{"formula": "CaCuAl4", "sg": "No. 63", "xc": "r2SCAN", "Cu quadrupolar coupling constant CQ (absolute value) [MHz]": 4.11, "highest nuclear quadrupole resonance frequency of copper [MHz]": 2.19}
{"formula": "Sr3Y2Ge3O12 garnet", "xc": "r2SCAN", "O quadrupolar coupling constant CQ (absolute value) [MHz]": 5.95, "highest nuclear quadrupole resonance frequency of oxygen [MHz]": 1.78}